Computed values

Formula; Symmetry; Method; Result
LiMn8Ge3; I-4m2; r2SCAN; "ρ 6.64 g/cm3; crystal binding energy relative to isolated atoms 3.41 eV/atom; electronic density of states at the Fermi level N(EF) 0.44 per eV per atom"
La3Fe2Mo2O12; P1; r2SCAN; "ρ 6.26 g/cm3; ΔE vs. competing phases 54 meV atom⁻¹; crystal binding energy relative to isolated atoms 6.17 eV/atom; electronic density of states at the Fermi level N(EF) 0.18 per eV per atom"
Ca2RhNbO6; P2_1/c; r2SCAN; "ρ 5.28 g/cm3; ΔE vs. competing phases -1 meV atom⁻¹; crystal binding energy relative to isolated atoms 5.99 eV/atom"
GdCuGe; P6_3/mmc; r2SCAN; "ρ 8.30 g/cm3; ΔE vs. competing phases -63 meV atom⁻¹; crystal binding energy relative to isolated atoms 4.65 eV/atom; electronic density of states at the Fermi level N(EF) 0.22 per eV per atom"